SiMe3(OEt) adsorbed on bare Mo(110), molecularly adsorbed at 0.89 per nm²
functional: rev-vdW-DF2
shortest bond from adsorbate O to surface Mo: 2.38 Å